DFT results

1. D019 Fe₃Ge(112̄0) surface: r²SCAN WF 4.19 eV
2. Lu2Hf3N6 (C2/m): r²SCAN bulk elastic modulus 191 GPa
3. Be₁₆Cu₁₆H (I4/mmm, #139), no spin: r²SCAN density 6.23 g/cm3, cohesive energy Ec 3.88 eV/atom, density of states at the Fermi level 0.229 per eV per atom
4. Sc8C5 (C2/m): r²SCAN bulk elastic modulus 101 GPa
5. ordered BeTe₀.₂₅Se₀.₇₅(112̄0) surface (R3m, #160): r2SCAN+rVV10 IP 5.61 eV
6. AlGaCaTe₄ (I4̄, #82): r2SCAN+rVV10 volume per atom 33.2 Å³/atom
7. PtMgLu₂O₆(010) surface (P2₁/c, #14): r²SCAN surface energy per unit area 1.88 J/m2
8. Ba₂As (P3̄m1, #164): r2SCAN+rVV10 density 3.67 g/cm3, energy above the lowest-energy combination of other phases 75 meV/atom, cohesive energy Ec 3.57 eV/atom, density of states at the Fermi level 0.48 per eV per atom
9. Bi₃CaBa₆KTe₃ (R3, #146): r2SCAN+rVV10 bulk elastic modulus 21 GPa
10. CaGe₄O₉ (C2, #5): r²SCAN magnetic moment per atom 0.00 μB/atom
11. TcTi₁₅Pb₇KO₄₀ (Cm, #8): r2SCANh magnetic moment per atom 0.00 μB/atom
12. Sc₈Rb₃S₁₂ (P3̄m1, #164): r2SCAN+rVV10 ΔEf -2.11 eV/atom
13. YSmO₂Br₂ (Pmma, #51): r²SCAN volume per atom 21.5 Å³/atom
14. W₇TaC₈ (P6̄m2, #187): r²SCAN density 15.40 g/cm3, energy above the lowest-energy combination of other phases 52 meV/atom, cohesive energy Ec 7.98 eV/atom, density of states at the Fermi level 0.22 per eV per atom
15. WP₈O₁₂ (R3̄m, #166): r²SCAN ΔEf -1.69 eV/atom
16. Cs₂TaO₂ClF₄ (Cmc2₁, #36): HSE calculated Eg (direct) 5.20 eV, calculated band-gap energy (incl. SOC) 5.15 eV
17. W₃VC₄ (P6₃/mmc, #194): GGA-PBEsol bulk elastic modulus 385 GPa
18. Sr5Ge3 (P4/ncc), (101) surface: r²SCAN surface energy per unit area 0.70 J/m2
19. TlPbF3 (Pnma): HSE magnetic moment per atom 0.00 μB/atom
20. Pa₃BrO₈ (C2/m, #12): r2SCAN+rVV10 magnetic moment per atom 0.00 μB/atom
21. Zn₂Ba₄O (P4/nmm, #129): r²SCAN volume per atom 33.0 Å³/atom
22. Cr₄Al₂O₉ (P3̄c1, #165): HSE volume per atom 9.2 Å³/atom
23. W₅Nb₈Sn₄O₃₉(110) surface (P4, #75): r²SCAN (remark: may be polar) surface energy per unit area 1.03 J/m2
24. PtRb₂Ge₂(001) surface (P1̄, #2): r2SCAN+rVV10 surface energy per unit area 0.37 J/m2